DFT results

When NbInPb in Cmcm is calculated with PET-OMAD-S (machine-learned potential) (remark: without LO-TO splitting), the highest Γ-point phonon frequency is 184 cm-1.